Simulation summary

Task: estimate the DFT (PBEsol) result for La4Ir6O19 (space group I23) (remark: the magnetic order is undecided).
Answer: maximum magnetic moment on an individual atom 0.18 μB, saturation magnetisation μ_0M_s 0.02 T, spin polarization ratio at the Fermi energy (absolute value) 10 % and ferromagnetic stabilization energy relative to the lowest competing magnetic order 0.0 meV per magnetic atom

Task: estimate the r2SCAN+U+rVV10 result for CaCuF4 (space group I4/mcm).
Answer: maximum magnetic moment on an individual atom 0.80 μB, saturation magnetisation μ_0M_s 0.00 T and ferromagnetic stabilization energy relative to the lowest competing magnetic order -1 meV per magnetic atom

Task: estimate the DFT (r2SCAN) result for Si31O60(AsO4) (space group C2) (remark: the magnetic order is undecided).
Answer: maximum magnetic moment on an individual atom 0.22 μB and saturation magnetisation μ_0M_s 0.01 T

Q: What does DFT (r2SCAN) give for Fe3Al4 (space group I4/mmm) (remark: the magnetic order is undecided)?
A: The maximum magnetic moment on an individual atom is 2.42 μB, the saturation magnetisation μ_0M_s is 0.55 T, the spin polarization ratio at the Fermi energy (absolute value) is 14 % and the ferromagnetic stabilization energy relative to the lowest competing magnetic order is 2 meV per magnetic atom.